We ran r2SCAN+rVV10, against HSE06's band edges on Zr on Nb's site in KAg2NbSe4 (Ama2) and found that its deepest defect level measured from the nearest band edge is 0.30 eV and its acceptor charge transition level referenced to the VBM is 0.30 eV.
When L12 NbRh3 is calculated with r²SCAN, the total magnetic moment per atom is 0.0 μB/atom.
We ran r²SCAN on LuGa7(BF4)8 (I-42m) and found that its mass density is 2.68 g cm⁻³, its energy above the lowest-energy combination of other phases is 132 meV atom⁻¹ and its atomisation energy per atom is 4.73 eV/atom.
We ran r2SCAN+rVV10 on BrSeTi (P21/m, No. 11) and found that its interlayer slip barrier per unit area is 5.43 meV/Å^2 and its interlayer sliding barrier (at the harder gap if there are two) is 5.43 meV/Å^2.